First-principles data

At the optB88-vdW//rev-vdW-DF2 level, the reaction Rh(Me-amd)(CO)2* → Rh(Me-amd)(CO)* + CO* on Rh(111) precovered with 5.7 NH per nm² (1.57 nm² cell, Me-amd: N,N'-dimethylacetamidinate) (remark: the same calculation in rev-vdW-DF2 missed its lab check on clean surfaces' barriers) shows an activation energy from the adsorbed reactant of 0.28 eV, an apparent activation barrier, referenced to the gas-phase reactant of -2.11 eV and a transition-state destabilization relative to the clean surface, both energies referenced to the gas (positive = less stable) of 1.18 eV.
According to r2SCAN on r2SCAN+rVV10 geometries, a C atom (in C2H5; bonded to 3 H and C) of the adsorbed product of the step GaEt3 → GaEt2* + Et* on clean TiN(100) slab (θ = 0.86 nm⁻²) (remark: the product may have lower forms) has a ground-state q_Bader(C) of 0.04 e, a Bader atomic charge q(C) in the core-hole final state, hole charge counted of -1.11 e and a number of electrons gained by the adsorbate on core-hole formation from Bader analysis, which overestimates the charge transfer of 0.51.